First-principles data

transition-state theory on rev-vdW-DF2//r2SCAN+rVV10 run on bare Cu(111), HfCl4 adsorbed on a full inhibitor layer of (dimethylamino)dimethyl(octyl)silane (bound by SiMe2(nOct)(NMe2) → SiC12H28N* + ½ H2; 1.3 per nm²), less one molecule per cell,, 1.48 nm² cell (remark: not checked against measurements; with estimated vibrations) finished: Arrhenius parameter Ea of molecular desorption at 250 °C = 1.12 eV, common logarithm of k_des in s⁻¹ for the molecularly adsorbed species leaving intact at 150 °C = 3.5, common logarithm of k_des in s⁻¹ for the molecularly adsorbed species leaving intact at 250 °C = 6.0, common logarithm of k_des in s⁻¹ for the molecularly adsorbed species leaving intact at 350 °C = 7.8
transition-state theory on r2SCAN+rVV10 run on clean W(110), tetrakis(dimethylamido)zirconium adsorbed, 1.13 nm² cell finished: Arrhenius parameter Ea of molecular desorption at 250 °C = 4.15 eV, log₁₀ of the Arrhenius prefactor for desorption of the intact molecule, in s⁻¹, at 250 °C = 24.2, common logarithm of k_des in s⁻¹ for the molecularly adsorbed species leaving intact at 150 °C = -25.2, common logarithm of k_des in s⁻¹ for the molecularly adsorbed species leaving intact at 250 °C = -15.7, common logarithm of k_des in s⁻¹ for the molecularly adsorbed species leaving intact at 350 °C = -9.4, common logarithm of k_des in s⁻¹ for the molecularly adsorbed species leaving intact at 450 °C = -4.8
transition-state theory on ωB97M-V//r2SCAN+rVV10 run on hydroxylated (1̄11) surface of monoclinic ZrO₂, with 4.5 bridging OH groups per nm², bis(2,4-dimethylpentadienyl)ruthenium adsorbed, 1.33 nm² cell (remark: not checked against measurements) finished: Arrhenius parameter Ea of molecular desorption at 250 °C = 1.11 eV, common logarithm of k_des in s⁻¹ for the molecularly adsorbed species leaving intact at 150 °C = 4.4, common logarithm of k_des in s⁻¹ for the molecularly adsorbed species leaving intact at 250 °C = 6.9, common logarithm of k_des in s⁻¹ for the molecularly adsorbed species leaving intact at 350 °C = 8.6, common logarithm of k_des in s⁻¹ for the molecularly adsorbed species leaving intact at 450 °C = 9.8
transition-state theory on HSE06-D3(BJ)//r2SCAN+rVV10 run on amorphous SiO₂ with 4.1 OH/nm², H2O adsorbed on a full inhibitor layer of pivalic acid (bound by tBuCOOH + OH* → C5H9O2* + H2O; 2.8 per nm²), 1.45 nm² cell (remark: r2SCAN+rVV10 missed its lab check on layers' densities and losses; one patch of a glass that a learned potential made; the slab has a lower form) finished: Arrhenius parameter Ea of molecular desorption at 250 °C = 0.34 eV, common logarithm of k_des in s⁻¹ for the molecularly adsorbed species leaving intact at 150 °C = 10.5, common logarithm of k_des in s⁻¹ for the molecularly adsorbed species leaving intact at 250 °C = 11.3, common logarithm of k_des in s⁻¹ for the molecularly adsorbed species leaving intact at 350 °C = 11.8, common logarithm of k_des in s⁻¹ for the molecularly adsorbed species leaving intact at 450 °C = 12.1